Calculations on CaMnSn [P-62m, no. 189] with DFT-r2SCAN yield a magnetic moment per atom of 0.00 μB per atom.
Calculations on CsRbV2H6 [P-6m2] with r2SCAN+rVV10 yield a magnetic moment per atom of 0.00 μB per atom.
Calculations on Y12Ni3Zn4 [R3, no. 146] with r2SCAN+rVV10 yield a magnetic moment per atom of 0.00 μB per atom.
With DFT-r2SCAN, we obtain for MgH2 [P63/mmc, no. 194] a magnetic moment per atom of 0.00 μB per atom.
With r2SCAN+D4, we obtain for GeI4Br [P-1, no. 2] a magnetic moment per atom of 0.00 μB per atom.
With r2SCAN+U, we obtain for Cr3F7 [C2/c, no. 15] a magnetic moment per atom of 0.00 μB per atom.
Calculations on Ba3NiOs2O9 [P-3m1] with r2SCAN+U yield a magnetic moment per atom of 0.00 μB per atom.
With r2SCAN+U, we obtain for Zn2FeCr3O8 [R-3m, no. 166] a magnetic moment per atom of 0.00 μB per atom.
Calculations on Li3Ca2ZnN3 [P-6m2, no. 187] with DFT-r2SCAN yield a magnetic moment per atom of 0.00 μB per atom.
With DFT-HSE06, we obtain for BaAg2PbS3 [P2/m] a magnetic moment per atom of 0.00 μB per atom.
Calculations on K2PuCl6 [C2/m, no. 12] with r2SCAN+rVV10 (remark: the magnetic order is undecided) yield a magnetic moment per atom of 0.44 μB per atom.
With DFT-HSE06, we obtain for SrMg(CO3)2 [R32] a magnetic moment per atom of 0.00 μB per atom.
With DFT-r2SCAN, we obtain for Mg3Sc2Si3O12 [I-42d, no. 122] a magnetic moment per atom of 0.00 μB per atom.
Calculations on HfZrS6 [Pm, no. 6] with r2SCAN+D3 yield a magnetic moment per atom of 0.00 μB per atom.
Calculations on Ba2YCu3O8 [P4/mmm, no. 123] with DFT-r2SCAN yield a magnetic moment per atom of 0.00 μB per atom.
With DFT-r2SCAN, we obtain for Cu3MnSe2S2 [Cmm2] a magnetic moment per atom of 0.00 μB per atom.